{"formula": "BaSrO2", "sg": "R-3m", "case": "Cl on O's site", "xc": "r2SCAN with HSE06 band edges", "(1+/0) charge transition level above the VBM [eV]": 3.99, "(1+/0) charge transition level below the CBM [eV]": 0.01}
{"formula": "Al4C2SeS", "sg": "I-4", "case": "Al vacancy", "xc": "r2SCAN with HSE06 band edges", "number of unpaired electrons (q = +3)": 0.00, "number of unpaired electrons (q = +2)": 1, "number of unpaired electrons (q = +1)": 0.00, "number of unpaired electrons (q = -1)": 2}